DFT results

Calculations on Zn₄MnN₄F (space group I4̄, #82) with r2SCAN+rVV10 yield a net magnetic moment μ of 0.20 μB per atom. Calculations on LiGe (space group I4₁/amd, #141) with r2SCAN yield a net magnetic moment μ of 0.00 μB per atom. Calculations on SrIr₂In₃ (space group P6/mmm, #191) with r2SCAN yield a net magnetic moment μ of 0.00 μB per atom. Calculations on RbZnP (space group P6₃/mmc, #194) with r2SCAN+rVV10 yield a net magnetic moment μ of 0.00 μB per atom. With HSE06, we obtain for TlCaF₃ (space group R3c, #161) a net magnetic moment μ of 0.00 μB per atom. Calculations on KThF₅ (space group P2₁2₁2₁, #19) with r2SCAN yield a net magnetic moment μ of 0.00 μB per atom. Calculations on CrMn₆C₃ (space group P6₃mc, #186) with PBE yield a net magnetic moment μ of 0.00 μB per atom. Calculations on BaCrRuH₆ (space group Cc, #9) with r2SCAN yield a net magnetic moment μ of 0.00 μB per atom. Calculations on SrI₂ (space group Fm3̄m, #225) with r2SCAN yield a net magnetic moment μ of 0.00 μB per atom. With r2SCAN, we obtain for BaCr2Se2 (space group I4/mmm) a net magnetic moment μ of 0.00 μB per atom. Calculations on RbYbLuF6 (space group I4mm) with r2SCAN (remark: the magnetic order is undecided) yield a net magnetic moment μ of 0.02 μB per atom. Calculations on ScIrTe (space group F-43m) with PBE yield a net magnetic moment μ of 0.00 μB per atom.